Simulation summary

RPBE//rev-vdW-DF2 predicts that CH₃ adsorbed on CoAl(110) exposing both Al and Co atoms (remark: the same calculation in rev-vdW-DF2 missed its lab check) has a surface binding energy of the adsorbate, Eb (negative if bound) of -1.69 eV and a formation energy ΔEf with respect to gaseous CH₄ and H₂ of 0.68 eV.

ωB97M-V//r2SCAN+rVV10 gives CHF₃ on clean monoclinic ZrO₂(1̄11) (intact molecule, surface coverage 0.75 nm^-2) (remark: not checked against measurements) an adsorption energy, negative when adsorption is favourable of -0.74 eV.

HSE06-D3//r2SCAN+rVV10 gives atomic F adsorbed on fluorinated rutile TiO2(110), with 5.2 terminal F and 5.2 bridging F per nm² (adsorbate density 0.87 nm^-2) (remark: not checked against measurements; depends on the slab's thickness; the surface is metastable, as it has a lower form; a bond of the surface opens) an adsorption energy, negative when adsorption is favourable of -1.68 eV and a ΔE_ads relative to ½ F₂(g) of -0.90 eV.

rev-vdW-DF2 predicts that Co(tmeda)Cl2 adsorbed on Co/Si-terminated CoSi(100) precovered with 16.6 Si per nm² (1.56 nm² cell, tmeda: tetramethylethylenediamine) (remark: this method missed its lab check on clean surfaces; the surface itself rearranges; the layer rearranges into a lower form than its reference; an adsorbed state may be short-lived) has a surface binding energy of the adsorbate, Eb (negative if bound) of -2.80 eV.

ωB97M-V//r2SCAN+rVV10 predicts that MeOH adsorbed on a free monolayer of WS2 (intact molecule, surface coverage 0.72 nm^-2) (remark: not checked against measurements) has an adsorption energy, negative when adsorption is favourable of -0.26 eV.

RPBE-D3//r2SCAN+rVV10 predicts that adsorption of SiCl₄ on fluorinated wurtzite ZnO(0001) carrying 5.6 bridging F per square nanometre (intact molecule, surface coverage 0.92 nm^-2) (remark: not checked against measurements; the slab has an unscreened polarization field; at best metastable, as a reacted form is lower in r2SCAN+rVV10; a bond of the surface opens) has an adsorption energy, negative when adsorption is favourable of -0.98 eV.

r2SCAN+rVV10 predicts that ZnEt2 adsorbed on bare α-Al2O3(0001) (intact molecule, surface coverage 0.73 nm^-2) (remark: not checked against measurements; at best metastable, as a reacted form is lower in r2SCAN+rVV10) has an adsorption energy, negative when adsorption is favourable of -2.20 eV.

RPBE-D3//r2SCAN+rVV10 predicts that adsorbed F₂ on β-Si₃N₄(0001) terminated with 6.0 F plus 6.0 NH per nm² (intact molecule, surface coverage 0.67 nm^-2) (remark: not checked against measurements; at best metastable, as a reacted form is lower in r2SCAN+rVV10) has an adsorption energy, negative when adsorption is favourable of -0.10 eV.

ωB97M-V//r2SCAN+rVV10 predicts that MoF₆ on fluorinated β-Ga₂O₃(010) (2.9 terminal F and 8.7 bridging F per nm²) (intact molecule, surface coverage 0.73 nm^-2) (remark: not checked against measurements; the surface is metastable, as it has a lower form) has an adsorption energy, negative when adsorption is favourable of -1.02 eV.

rev-vdW-DF2//r2SCAN+rVV10 predicts that SiH2(NHtBu)2 adsorbed on Ge(100)-(2×1), with one H on each dimer atom (coverage 0.39 per nm², intact) (remark: not checked against measurements) has an adsorption energy, negative when adsorption is favourable of -0.49 eV.

vdW-DF2 gives BuNH2 adsorbed on bare Ru(0001) (intact molecule, surface coverage 0.99 nm^-2) (remark: the same calculation in r2SCAN+rVV10 missed its lab check) an adsorption energy, negative when adsorption is favourable of -1.21 eV.

RPBE//rev-vdW-DF2 predicts that CH₃ adsorbed on (110)-oriented, Al/Ni-terminated NiAl after predeposition of 12.8 Al atoms per nm² (0.94 nm² surface supercell) (remark: the same calculation in rev-vdW-DF2 missed its lab check on clean surfaces; the surface itself rearranges) has a surface binding energy of the adsorbate, Eb (negative if bound) of -2.12 eV and a change in E_ads with respect to the pristine surface (positive = less strongly bound) of -1.00 eV.

rev-vdW-DF2 predicts that CH3NCH2 adsorbed on Si-terminated HfSi(210) (axes b < c < a) (remark: this method missed its lab check) has a surface binding energy of the adsorbate, Eb (negative if bound) of -1.70 eV and a formation energy relative to CH₄(g), NH₃(g) and H₂(g) of 1.41 eV.

r2SCAN+rVV10 gives H2O adsorbed on bare tetragonal SrTiO3(001), TiO2-ended (coverage 0.83 per nm², intact) (remark: the real surface's reconstruction is left out) an adsorption energy, negative when adsorption is favourable of -1.01 eV.

rev-vdW-DF2//r2SCAN+rVV10 gives BCl3 adsorbed on Si(111), with one Cl on each top Si atom (coverage 0.87 per nm², intact) (remark: not checked against measurements) an adsorption energy, negative when adsorption is favourable of -0.26 eV.

RPBE-D3//r2SCAN+rVV10 predicts that HF(ads) on a-SiO₂, Si-CH₃ site density 4.1 /nm² (intact molecule, surface coverage 0.69 nm^-2) (remark: not checked against measurements; one small patch, and a learned potential made the glass) has an adsorption energy, negative when adsorption is favourable of -0.34 eV.

optB88-vdW//rev-vdW-DF2 predicts that CH₃CH₂CH₃ adsorbed on the (111) facet of CoSi₂ with Si as the terminating layer (remark: the same calculation in rev-vdW-DF2 missed its lab check) has a surface binding energy of the adsorbate, Eb (negative if bound) of -0.37 eV and a formation energy ΔEf with respect to gaseous CH₄ and H₂ of 0.97 eV.

optB88-vdW//rev-vdW-DF2 gives AlH₂F on Rh(111) (remark: the same calculation in rev-vdW-DF2 missed its lab check; a bond is so stretched that an adsorbate may be little more than its pieces) a surface binding energy of the adsorbate, Eb (negative if bound) of -3.43 eV and a formation energy, ΔE_form, using solid Al, HF gas and H₂ gas as references of -4.10 eV.

rev-vdW-DF2 gives MoOI adsorbed on Si-terminated tetragonal MoSi2(112) (remark: this method missed its lab check) a surface binding energy of the adsorbate, Eb (negative if bound) of -5.92 eV and a formation energy (reference phases: Mo(s), HI(g), H₂O(g), H₂(g)) of -2.48 eV.

optB88-vdW//rev-vdW-DF2 predicts that Si₂H₆ on Si-precovered Mo(110) (10.7 Si/nm²) (1.12 nm² surface supercell) (remark: the same calculation in rev-vdW-DF2 missed its lab check on clean surfaces) has a surface binding energy of the adsorbate, Eb (negative if bound) of -0.47 eV.

RPBE-D3//r2SCAN+rVV10 gives PH₃ adsorption on fluorinated bixbyite Y₂O₃(111), bridging F coverage 3.1 nm⁻² (intact molecule, surface coverage 0.52 nm^-2) (remark: not checked against measurements) an adsorption energy, negative when adsorption is favourable of -0.55 eV.

rev-vdW-DF2//r2SCAN+rVV10 predicts that AlEt3 adsorbed on Si0.5Ge0.5(100), with OH on each dimer's Si and H on its Ge, on alternate sides of the row (intact molecule, surface coverage 0.82 nm^-2) (remark: not checked against measurements; one random arrangement of the alloy; counts from the monomer, though the vapour can be largely dimers; at best metastable, as a reacted form is lower in r2SCAN+rVV10) has an adsorption energy, negative when adsorption is favourable of -1.34 eV.

vdW-DF2 gives tetramethylethylenediamine adsorbed on bare Cu(111) (intact molecule, surface coverage 0.67 nm^-2) (remark: the same calculation in r2SCAN+rVV10 missed its lab check) an adsorption energy, negative when adsorption is favourable of -0.81 eV.

HSE06-D3//r2SCAN+rVV10 gives atomic F adsorbed on bare monoclinic HfO₂(1̄11) (adsorbate density 0.76 nm^-2) (remark: not checked against measurements) an adsorption energy, negative when adsorption is favourable of -2.85 eV and a ΔE_ads relative to ½ F₂(g) of -2.08 eV.